InCuAgAu₂ (space group R3m) by r2SCAN+SOC (remark: doubtful: it includes the strain energy of another functional's geometry) -> formation energy 0.07 eV per atom
Sn₈Cd (space group I4/mmm) by SevenNet-0 (machine-learned potential) (remark: doubtful: it relaxed to a cell whose proportions differ from the given one's by over 8%) -> formation energy 0.03 eV per atom
Ga₁₀Cu₃FeBa₂ (space group Cm) by DFT-PBEsol -> formation energy -0.30 eV per atom
Al₂Pt₄YMg (space group R3̄m) by DFT-r2SCAN -> formation energy -1.09 eV per atom
L12 CuAu₃ by DFT-HSE06 (remark: doubtful: it includes the strain energy of another functional's geometry) -> formation energy -0.05 eV per atom; vs lab value: CuAu3 (phase not stated): formation enthalpy = -16.1 kJ/mol, or -0.0417 eV/atom (298 K)
Pb2HgO2Cl2 (space group C2/m) by MS1 -> formation energy -0.98 eV per atom
Ca2MgCu4 (space group I4/mcm) by PET-OMAD-S (machine-learned potential) -> formation energy -0.03 eV per atom
Zr₈C₅N₃ (space group R3̄m) by DFT-r2SCAN -> formation energy -1.45 eV per atom
Ca₂SiTe₂Se₂ (space group Cmmm) by PET-OMat-S (machine-learned potential) -> formation energy -0.92 eV per atom
HgAg₂GeTe₄ (space group I4̄) by DFT-PBEsol -> formation energy -0.07 eV per atom
BiCu₂O₄ (space group I4₁/a) by vdW-DF-cx (remark: doubtful: it includes the strain energy of another functional's geometry) -> formation energy -0.94 eV per atom
AlPtMo₅Ti (space group Pmm2) by MACE-MPA-0 (machine-learned potential) -> formation energy -0.26 eV per atom
Hf2NbSnS8 (space group P2/m) by HSE06+D3(BJ) (remark: doubtful: it includes the strain energy of another functional's geometry) -> formation energy -1.33 eV per atom
Mo₂N₃ (space group Cm) by optB88-vdW (remark: doubtful: it includes the strain energy of another functional's geometry) -> formation energy -0.55 eV per atom
NiCs₂Br₅ (space group I4mm) by DFT-r2SCAN -> formation energy -1.40 eV per atom
Cd2Hg3Te5 (space group Imm2) by DFT-HSE06 -> formation energy -0.40 eV per atom
YCa₃ (space group P4/nmm) by WC (remark: doubtful: it includes the strain energy of another functional's geometry) -> formation energy 0.05 eV per atom
Ni₃CuRu₂W₂ (space group Fmmm) by MACE-MPA-0 (machine-learned potential) -> formation energy 0.05 eV per atom
Mg2Cd5S5Se2 (space group Cm) by PBEsol+D3(BJ) (remark: doubtful: it includes the strain energy of another functional's geometry) -> formation energy -0.82 eV per atom
Co3Ni2O8 (space group C2/m) by DFT-HSE06 (remark: doubtful: it includes the strain energy of another functional's geometry) -> formation energy -1.07 eV per atom
TiMo₂Se₃Te₃ (space group Cm) by r2SCAN+rVV10 -> formation energy -0.63 eV per atom
ScPd6Ge2 (space group P-62m) by WC -> formation energy -0.59 eV per atom
PdCs₂Te₂ (space group Pbam) by DFT-r2SCAN -> formation energy -0.99 eV per atom
Sn₃PbTe₂Se₂ (space group Cmmm) by DFT-PBEsol -> formation energy -0.35 eV per atom